DFT results

At the r2SCAN ΔSCF on r2SCAN+rVV10 geometries level, a surface Ni atom (bonded to 4 Si, and to Cl of the adsorbate; 0.2 Å above the adsorbate-free surface's top heavy atom) beside reacted SiMeCl3 (split into CH3Cl2Si (on Ni and Si) and Cl (on Si)) on NiSi(010) (clean surface, Pnma indexing, b = shortest axis) (surface concentration Γ = 0.89 nm⁻²) (remark: its lab check passed, but had no case like this; the thin slab distorts; the surface is metastable, as it has a lower form; its calibration, in a metal, may not carry over; other products may be lower) shows a Ni 2p3/2 BE (vs. EF, one-point calibration to experiment) of 852.85 eV.
At the RPBE ΔSCF on r2SCAN+rVV10 geometries level, a surface Ni atom (bonded to H, 6 Al and 4 Ni, and to B of the adsorbate; 0.1 Å below the adsorbate-free surface's top heavy atom) beside intact adsorbed BH3 on pristine NiAl (110) facet (surface concentration Γ = 1.08 nm⁻²) (remark: its lab check passed, but had no case like this) shows a Ni 2p3/2 BE (vs. EF, one-point calibration to experiment) of 852.89 eV and a nickel 2p3/2 core-electron binding energy shift (ΔCEBE) from the same level in the substrate of 0.02 eV.